DFT results

Crystal; Symmetry; Functional; Result
PuLi₂NaCl₆; R3; r²SCAN shifted to the HSE06 gap; "refractive index n (λ → ∞) 1.65; clamped-ion dielectric permittivity ε(∞) 2.73; n(589 nm) 1.67; birefringence Δn at long wavelengths 0.014; birefringence Δn at 589 nm 0.015; Abbe number (ν_d) 54"
HfMn₂F₈; C2/m; r²SCAN+U shifted to the HSE06 gap; "refractive index n (λ → ∞) 1.53; clamped-ion dielectric permittivity ε(∞) 2.33; n(589 nm) 1.54; birefringence Δn at long wavelengths 0.021; birefringence Δn at 589 nm 0.022; Abbe number (ν_d) 73"
C16H22N2O5; P1; r²SCAN+rVV10 shifted to the HSE06 gap; "refractive index n (λ → ∞) 1.69; clamped-ion dielectric permittivity ε(∞) 2.84; n(589 nm) 1.72; birefringence Δn at long wavelengths 0.240; birefringence Δn at 589 nm 0.271; Abbe number (ν_d) 27"
Co₂Fr₆O₅; Cm; r²SCAN+U+rVV10 shifted to the HSE06 gap; "refractive index n (λ → ∞) 1.98; clamped-ion dielectric permittivity ε(∞) 3.91; n(589 nm) 2.06; birefringence Δn at long wavelengths 0.048; birefringence Δn at 589 nm 0.071; direct absorption edge (α = 1 μm⁻¹) 2.70 eV"